Simulation summary

formula	case	method	remark	result
monoclinic (P21/c) ZrO2 with Sc on 12.5% of the cation sites and Nb on 12.5% of the cation sites	stress-free, one quasi-random Zr24Sc4Nb4O64 cell	DFT (LDA)	-	orientationally averaged static dielectric constant, clamped cell 20.8; minimum principal static dielectric constant (clamped, constant strain) 16.7; middle principal static relative permittivity at fixed strain 21.8; largest principal static relative permittivity ε^S 23.8
zinc-doped tetragonal ZrO2 (space group P42/nmc) with Zn on 3.12% of its cation sites and compensating vacancies on 1.56% of its O sites	epitaxial constraint: polar phase (111), biaxial strain -2%, orientation of lowest energy for this phase, 1 SQS, Zr31ZnO63	r2SCAN+rVV10	this method missed its lab check	orientationally averaged static dielectric constant, clamped cell 43.6; static permittivity normal to the film at fixed strain, with its fourfold axis at about 55° to the film's normal 57.5; minimum principal static dielectric constant (clamped, constant strain) 18.9; middle principal static relative permittivity at fixed strain 39.0; largest principal static relative permittivity ε^S 72.8
Hf0.5Zr0.5O2 (polar orthorhombic, No. 29) doped with La and Ta on 3.12% and 3.12% of the cation sites respectively	no applied stress, one SQS realization with cell contents Hf15Zr15LaTaO64	r2SCAN+rVV10	-	orientationally averaged static dielectric constant, clamped cell 23.8; ε_aa(0) at fixed strain, a being the long axis 20.7; ε_22^S (static) 25.9; static dielectric tensor component ε_33 at fixed strain, with 3 along the polar axis c 24.8
perovskite SrTiO3 with 1 Zr for Ti in 4 formula units	(001) film at +3% biaxial strain, space group P1, pseudocubic axes a ≤ b, single domain at 0 K and fixed strain	DFT (LDA)	the same calculation in r2SCAN+rVV10 missed its lab check; a very soft mode makes the permittivity uncertain normal to the film; for one orientation of the dopants; the cell is polar, so this may be a frozen ferroelectric's response; omits the quantum motion that keeps real SrTiO3 non-polar	mean static relative permittivity 68.1; static dielectric constant perpendicular to the film 102; total (electronic + ionic) dielectric constant along a 50.1; b-axis static k value 52.7; static dielectric constant along c 102
polar orthorhombic (Pca21) Hf0.5Zr0.5O2 with Ga on 6.25% of the cation sites and compensating vacancies on 1.56% of the O sites	(001) film, ε_xx = ε_yy = -2%, single SQS cell (Hf15Zr15Ga2O63)	DFT-r2SCAN	not checked against measurements	orientationally averaged static dielectric constant, clamped cell 23.5; out-of-plane static dielectric constant at fixed strain 27.7; mean electronic dielectric constant 4.83; ε_aa(0) at fixed strain, a being the long axis 19.6; ε_22^S (static) 23.3; static dielectric tensor component ε_33 at fixed strain, with 3 along the polar axis c 27.7
Pca2_1 Hf0.5Zr0.5O2:W with 6.25% W and 3.12% charge-compensating vacancies, both on the cation sublattice	no applied stress, one SQS realization with cell contents Zr15Hf14W2O64	r2SCAN+rVV10	-	orientationally averaged static dielectric constant, clamped cell 24.1; ε_aa(0) at fixed strain, a being the long axis 21.6; ε_22^S (static) 24.8; static dielectric tensor component ε_33 at fixed strain, with 3 along the polar axis c 26.0
aluminum-doped tetragonal ZrO2 (space group P42/nmc) with Al on 6.25% of its cation sites and compensating vacancies on 1.56% of its O sites	epitaxial constraint: polar phase (001), biaxial strain 0%, orientation of lowest energy for this phase, 1 SQS, Zr30Al2O63	r2SCAN+rVV10	this method missed its lab check	orientationally averaged static dielectric constant, clamped cell 42.2; out-of-plane static dielectric constant (constant strain, c axis in plane) 52.3; minimum principal static dielectric constant (clamped, constant strain) 18.9; middle principal static relative permittivity at fixed strain 48.9; largest principal static relative permittivity ε^S 58.9
rock-salt MgO with 1 Be for Mg in 16 formula units	(111) film at 0% biaxial strain, space group R3m, pseudocubic axes a ≤ b ≤ c, single domain at 0 K and fixed strain	DFT-PBEsol	the same calculation in r2SCAN+rVV10 missed its lab check; r2SCAN+rVV10 misses the rise in permittivity seen in real (Be,Mg)O films	mean static relative permittivity 10.5; static dielectric constant perpendicular to the film 10.3; total (electronic + ionic) dielectric constant along a 10.5; b-axis static k value 10.5; static dielectric constant along c 10.5